Compound, Space group, Functional, Band gap by PBE0 [eV]
scheelite-type lithium yttrium double molybdate, No. 82, PBE0, 5.39
CaCdW2O8, I-4, PBE0, 5.47
tetragonal O6 Sn2 Zr1, No. 136, PBE0, 4.99